Computed values

## tetragonal TaAs (103) surface (space group I41md)
RPBE results
remark: on the As side of (103), C next to As and Ta, O to Ta, at a higher saddle than the lowest, with the bond at 1.30 Å
RPBE transition-state energy for CO2 dissociation: 0.68 eV